DFT results

When the band of the C-H stretch of CH3 bonded to N (2 modes per cell) at the reacting site after the step O-HfCl3* + Me2NNH2 → O-HfCl2(NHNMe2)* + HCl (earlier: HfCl4 binds at O-H and loses Cl as HCl) on α-cristobalite SiO2(101) with 4.9 single silanols per nm² (1.6 nm² cell) is calculated with r2SCAN+rVV10 (remark: not checked against measurements; the product may have lower forms), the IR intensity per cell with the field normal to the surface is 2.7 km/mol.
We ran BEEF-vdW on rev-vdW-DF2 geometries on an ordered monolayer of the phosphonic acid C4H11O3P (R-PO(OH)2 → RPO3H* + ½ H2, R = butyl) on bare Pd(111) (remark: not checked against measurements; r2SCAN+rVV10's magnetism here may be an artefact; a small difference, which magnifies errors) and found that its reaction energy per additional molecule as coverage goes from 3.81 to 4.36 nm⁻² (negative if favourable) is -0.3 eV and its reaction energy per additional molecule as coverage goes from 4.36 to 5.09 nm⁻² (negative if favourable) is 1.2 eV.
When a Ga atom (with a share of the trapped electrons; neighbours O at 1.91, 1.94 and 1.95 Å; nearest metal Ga at 2.43 Å; 1.55 Å from the defect) at an O vacancy with one H 2.9 Å away (charge -1; as H on metal; the missing O was bonded to 4 Ga; the metals nearest to the vacant site are Ga at 1.4 Å, Ga at 1.5 Å, Ga at 2.4 Å, Ga at 3.5 Å and Ga at 3.8 Å) in amorphous In-Ga oxide (In:Ga = 1:5) is calculated with DFT-r2SCAN (remark: not checked against measurements; a learned potential made the glass; metals trap two of the electrons, and in HSE06 such forms are almost never as stable as charge +1; without the cell's charged background, about 0.2 eV higher per unit of positive charge; with the core hole its sign may differ), the initial-state gallium 1s core-electron binding energy minus its mean value in the film without defects is 0.08 eV and the initial-state gallium 1s core-electron binding energy minus that of the same atom without the defect is -0.21 eV.
When a surface Hf atom (bonded to 6 O, and to N of the adsorbate; 1.1 Å below the adsorbate-free surface's top heavy atom) beside reacted SiMe3(NHSiMe3) (split into C3H10NSi (on Hf) and C3H9Si (on O)) on bare (001) surface of monoclinic HfO$_2$ (coverage 0.95 × 10¹⁴ cm⁻²) is calculated with r2SCAN ΔSCF on r2SCAN+rVV10 geometries (remark: its lab check passed, but had no case like this; the surface is metastable, as it has a lower form; its calibration, in a metal, may not carry over; other products may be lower; less sure for a transition metal in a compound), the E$_B$(Hf 4f7/2) (adsorbate-free surface E$_{vac}$ = 0, calibrated to one experimental line) is 21.91 eV.
We ran DFT-r2SCAN on near-interface In_Hf in an a-HfO$_2$/a-InGa$_3$Zn$_2$O$_8$ stack (a-HfO$_2$ side, 1.8 Å from interface 1, site with 6 O nearest neighbors) (remark: one site in one model; involves a charge at which the stack's own anions bond to each other; the same calculation in HSE06 missed its lab check) and found that its +1/-1 CTL referenced to the VBM of amorphous InGa$_3$Zn$_2$O$_8$ is 0.82 eV.
We ran r2SCAN ΔSCF on a vanadium dopant on a Si site next to C on the Si site in 4H-silicon carbide (4H polytype, charge +1, on the Si site with 4 C at 1.88 to 1.89 Å and the Si site with 4 C at 1.89 to 1.90 Å, atom: Si with 4 C at 1.87 to 1.92 Å, 3.0 Å from the defect) (remark: such values missed their lab check; the frozen core may make Si's shifts 10 to 20% too large) and found that its Si 2p XPS chemical shift vs. the equivalent site in the defect-free crystal is 0.47 eV, its ΔE$_B$(Si 2p) relative to the perfect-crystal Si site average is 0.45 eV, its initial-state component of the silicon 2p XPS chemical shift, referenced to the same crystallographic site in the defect-free host is 0.53 eV and its final-state contribution to the Si 2p core-level shift relative to the same site in the perfect crystal is -0.06 eV.
When an O atom (bonded to C) of intact adsorbed CO on (100)-oriented Si$_{0.5}$Ge$_{0.5}$ with a bare surface (tilted dimers, p(2×2) superstructure) (coverage 0.82 × 10¹⁴ cm⁻²) is calculated with r2SCAN on r2SCAN+rVV10 geometries (remark: one random arrangement of the alloy; less sure, as electrons probably drifted into a level that the hole pulls down), the O Bader charge (core-hole state, incl. hole charge) is -0.68 e and the ΔN$_{Bader}$ of the adsorbate (core-hole state minus ground state, overestimates charge transfer) is 0.91.
We ran DFT-HSE06 on tetragonal (P42/nmc) Hf$_{0.25}$Zr$_{0.75}$O$_2$ doped with 3.12 at.% Ti (cation basis) (no applied stress, one SQS realization with cell contents Zr$_{24}$Hf$_7$TiO$_{64}$) (remark: not checked against measurements) and found that its calculated bandgap energy (counting any defect levels) is 5.31 eV.
We ran DFT-r2SCAN on an O atom (bonded to 3 In; 3.09 Å from the defect) at an O vacancy holding one H (charge -1; as H on metal; the missing O was bonded to 3 In and 1 Zn; nearest metals In at 1.7 Å, Zn at 1.7 Å, In at 2.1 Å, In at 2.5 Å and Ga at 3.6 Å) in amorphous-phase InGaZnO$_4$ (remark: not checked against measurements; a learned potential made the glass; it may ionize in a larger cell; metals trap two of the electrons, and in HSE06 such forms are almost never as stable as charge +1; without the cell's charged background, about 0.2 eV higher per unit of positive charge; with the core hole its sign may differ) and found that its initial-state oxygen 1s core-electron binding energy minus its mean value in the film without defects is -0.46 eV and its initial-state oxygen 1s core-electron binding energy minus that of the same atom without the defect is -0.04 eV.
We ran rev-vdW-DF2 on the CH$_2$C(O)CHC(CH$_2$)O/Rh(100) adsorption system and found that its q$_{Bader}$(ads) is -0.91 e, its change in work function due to adsorption of one adsorbate per 1.16 nm² is -0.59 eV and its highest harmonic wavenumber of the adsorbate is 3085 1/cm.
We ran rev-vdW-DF2 on AP-stacked bilayer HfS$_2$ along the sliding path from AbC AcB to AbC BaC (compressive normal stress of 2 GPa across the layers, letters run bottom to top, capital letters denote anions) (remark: not checked against measurements) and found that its maximum lateral force per unit area during interlayer sliding is 478 MPa.
We ran PW6B95-D3(BJ)//ωB97X-D3(BJ) on gaseous Ni(C2H5)Cl and found that its ΔE$_{ST}$ (triplet minus singlet) is 9.3 kJ/mol.